the aqueous cleavage of the Si-O bond of SiF3-OB(OH)3⁻ (a cluster model of borosilicate glass) by water (3 further explicit waters, in pure water, associative path) was studied in LC-ωPBE-D3(BJ)/SMD//B3LYP-D4 (remark: this method missed its lab check; the change with temperature is unreliable; rough, as its top isn't a saddle), where its log10 k (Eyring, per bond, k in s⁻¹, 80 °C, pure water) equals 6.9 and its log10 k (Eyring, per bond, k in s⁻¹, 160 °C, pure water) equals 6.3.